Calculated properties

Sn2AgCuSc2S6 (space group No. 8)
functional: r2SCAN meta-GGA
remark: doubtful: the cell and its end members may not have kept one structure
energy of mixing from ScCuSnS3 and ScAgSnS3 in the Cmc21 structure: 17.89 meV/atom